Computed values

Compound, Functional, Remark, log10 of an upper bound on the high-pressure rate constant in s⁻¹ at 200 °C, log10 of an upper bound on the high-pressure rate constant in s⁻¹ at 300 °C, log10 of an upper bound on the high-pressure rate constant in s⁻¹ at 400 °C
the gas-phase reaction Nb(SiH3)Cl4 → NbCl4 + SiH3, a collision-limit estimate on CCSD(T)//PBE0-D3(BJ), not checked against measurements, 2.2, 5.0, 6.9